We ran r2SCAN on TiSnO4 in I41md and found that its ρ is 5.66 g cm⁻³, its energy relative to competing phases is 49 meV/atom and its cohesive energy (E_coh) is 5.77 eV per atom.
When YRh3B2 in P6/mmm is calculated with r2SCAN, the ρ is 8.86 g cm⁻³, the cohesive energy (E_coh) is 6.22 eV per atom and the electronic density of states at the Fermi level N(E_F) is 0.368 per eV per atom.
We ran r2SCAN on Na13Sn3Se2 in I4/mmm and found that its ρ is 2.71 g cm⁻³, its energy relative to competing phases is 73 meV/atom, its cohesive energy (E_coh) is 2.10 eV per atom and its electronic density of states at the Fermi level N(E_F) is 0.30 per eV per atom.
When (HF)(NF3) in Cmc21 is calculated with r²SCAN+D3, the ρ is 2.04 g cm⁻³ and the energy relative to competing phases is 7 meV/atom.